| formula | case | theory | remark | avg. phonon-defect scattering rate (ΔIFC only, f = 3 THz) [ns⁻¹] | avg. phonon-defect scattering rate (ΔIFC only, f = 4 THz) [ns⁻¹] | avg. phonon-defect scattering rate (ΔIFC only, f = 6 THz) [ns⁻¹] | avg. phonon-defect scattering rate (ΔIFC only, f = 8 THz) [ns⁻¹] | avg. phonon-defect scattering rate (ΔIFC only, f = 12 THz) [ns⁻¹] | avg. phonon-defect scattering rate (ΔIFC only, f = 16 THz) [ns⁻¹] |
|---|---|---|---|---|---|---|---|---|---|
| cubic boron nitride | silicon replacing boron, N_defect = 1e20 cm^-3, charge state +1, free-carrier scattering omitted | PBEsol (partly with r²SCAN force constants) + T-matrix and Boltzmann transport | the same calculation in r2SCAN missed its lab check on dopants that give free carriers; the defect's scattering is probably a little low | 0.018 | 0.059 | 0.34 | 1.2 | 9.3 | 39 |